Calculations on electrons in ZnBe2S3 [Fdd2] with HSE06 with spin–orbit coupling yield a 300 K Seebeck coefficient when doped to 1e+18 carriers per cubic centimeter of -392 μV/K, a 300 K Seebeck coefficient when doped to 1e+19 carriers per cubic centimeter of -209 μV/K, a 300 K Seebeck coefficient when doped to 1e+20 carriers per cubic centimeter of -101 μV/K and a 300 K Seebeck coefficient when doped to 1e+21 carriers per cubic centimeter of -30 μV/K.
With r2SCAN with spin–orbit coupling, we obtain for positive charge carriers (holes) in In2S3 [Imm2, orthorhombic] a 300 K Seebeck coefficient when doped to 1e+18 carriers per cubic centimeter of 601 μV/K, a 300 K Seebeck coefficient when doped to 1e+19 carriers per cubic centimeter of 403 μV/K, a 300 K Seebeck coefficient when doped to 1e+20 carriers per cubic centimeter of 212 μV/K and a 300 K Seebeck coefficient when doped to 1e+21 carriers per cubic centimeter of 53 μV/K.